{"compound": "Rh(CO) adsorbed on Al/Rh-terminated RhAl(110)", "method": "optB88-vdW//rev-vdW-DF2", "remark": "the same calculation in rev-vdW-DF2 missed its lab check", "ΔE_f [Rh(s), CH4(g), H2O(g), H2(g) reference] [eV]": 1.57}
{"compound": "Rh(CH3C(O)CHC(CH2)O)(acac) adsorbed on Rh(211)", "system": "acac: acetylacetonate", "method": "rev-vdW-DF2", "minimum Rh-Rh bond length between adsorbate and surface [angstrom]": 2.57, "nearest-neighbour C_ads–Rh_surf distance [angstrom]": 2.11, "nearest-neighbour O_ads–Rh_surf distance [angstrom]": 2.00, "largest C-C bond length inside the adsorbate [angstrom]": 1.51, "max. Rh-O bond length (adsorbate) [angstrom]": 2.22, "max. C-O bond length (adsorbate) [angstrom]": 1.32}
{"compound": "bare anatase TiO2(101) slab", "system": "etch step *TiBr2 + HBr(g) → *TiBr2-Br + H (on 1 O) (HBr splitting its H-Br bond; once the site has reacted with 2 HBr), in-plane cell area of 1.16 nm²", "method": "r2SCAN+rVV10", "remark": "the reference surface relaxed to a lower form; the saddle covers only a later part of the step; the site starts with other ligands than the equation's; charges from the smooth valence density", "net charge of the gas-derived atoms at the transition state from Bader analysis [e]": 0.00}
{"compound": "the reaction CCN* → CN* + C* on Si-terminated NbSi2(10-12)", "method": "harmonic transition-state theory on rev-vdW-DF2", "remark": "this method missed its lab check on barriers; the surface itself rearranges", "decadic logarithm of the forward rate coefficient in s⁻¹ at 200 °C": -1.6, "decadic logarithm of the forward rate coefficient in s⁻¹ at 300 °C": 1.0, "decadic logarithm of the forward rate coefficient in s⁻¹ at 400 °C": 2.9, "base-10 logarithm of the per-site reverse rate constant in s⁻¹ at 300 °C and unit coverages": 5.8}
{"compound": "Mo2CoB2", "space_group": "Immm", "method": "r2SCAN + Boltzmann transport", "remark": "this method missed its lab check", "ρ_a(295 K), phonon-limited [μΩ-cm]": 20.3, "ρ_b(295 K), phonon-limited [μΩ-cm]": 15.9, "electrical resistivity due to phonon scattering at 295 K, current along c [μΩ-cm]": 26.9, "ρ_ph,avg at 295 K (average over directions) [μΩ-cm]": 20.1}
{"compound": "fluorine-terminated rutile SnO2(110) at 9.3 F nm⁻²", "system": "ligand transfer F* + SiCl4 → Cl* + SiFCl3, which hands Cl to a top Sn atom (originally bonded to 5 O and 1 F), cell area 1.29 nm²", "method": "transition-state theory on RPBE//r2SCAN+rVV10", "remark": "r2SCAN+rVV10 missed its lab check on barriers; sensitive to the slab's thickness", "log10 of the reaction rate per free site (s⁻¹) from the gas at 1 Torr and 150 °C": -23.4, "log10 of the reaction rate per free site (s⁻¹) from the gas at 1 Torr and 250 °C": -18.8, "log10 of the reaction rate per free site (s⁻¹) from the gas at 1 Torr and 350 °C": -15.6}
{"compound": "Lu- and Nb-codoped o-HfO2 (Pca2₁), Lu at 12.5% and Nb at 12.5% of the cation sublattice", "system": "stress-free, one Hf24Lu4Nb4O64 SQS, monodomain, 1 = long axis, 3 = polarization direction with fluorite as the nonpolar reference", "method": "r2SCAN meta-GGA", "remark": "not checked against measurements", "elastic tensor component C11 [GPa]": 338, "elastic tensor component C22 [GPa]": 390, "elastic tensor component C33 [GPa]": 384, "elastic tensor component C23 [GPa]": 124, "elastic tensor component C13 [GPa]": 96, "elastic tensor component C12 [GPa]": 125}
{"compound": "gaseous BEtCl2", "system": "name: dichloro(ethyl)borane", "method": "B2GP-PLYP-D3(BJ)//ωB97X-D3(BJ)", "IP_vert [eV]": 11.30, "adiabatic ionization energy [eV]": 10.29}